compound, case, theory, remark, result
[V(C3H2O4)(H2O)4]+ (solvent: water), "octahedral, triplet, ligand bound by 2 carboxyl O; ligand, in any protonation state: malonate", ωB97M-V/SMD//B3LYP-D4 with no outer waters, -, highest occupied MO energy -9.993 eV; lowest unoccupied molecular orbital (LUMO) energy (state may be diffuse) -0.664 eV; continuum-model energy of solvation -543.5 kJ/mol; molecular dipole moment referenced to the center of mass 26.76 D
"transfer of one hydrogen atom from CoH(PF3)4* to the surface, leaving Co(PF3)4*, on CoSi(100) (Co/Si-terminated, 2.6 preadsorbed N(CH3)2/nm²)", cell cross-section 1.56 nm^2, harmonic transition-state theory on RPBE//rev-vdW-DF2, "it may split as it lands; may be too fast, as any rise to the separated fragments isn't counted; the reactant is unbound in this method, so this means little", lg(k_fwd/s⁻¹) at 200 °C -1.1; lg(k_fwd/s⁻¹) at 300 °C 1.3; lg(k_fwd/s⁻¹) at 400 °C 3.1
amorphous indium gallium zinc oxide with an atomic ratio of In:Ga:Zn = 10:1:1, "In atom (bonded to 5 O at 2.02 to 2.18 Å), sample 5, generated by quenching, no defect introduced", r2SCAN with semicore states, "such values missed their lab check, which had only other elements; a learned potential made the glass", indium-115 quadrupolar coupling C_Q -169 MHz
gas-phase ligand exchange PtH(CH3)2Cp + AlH3 → PtH2(CH3)Cp + AlH2(CH3), -, ωB97X-D3(BJ), -, "molar entropy of the transition structure for elementary step 2 of 2 on the singlet PES relative to the separated reactants (298 K, 1 bar) -168.3 J/(mol K); vibrational zero-point term in H(TS) − H(separated reactants) for elementary step 2 of 2 along the singlet route 9.6 kJ/mol"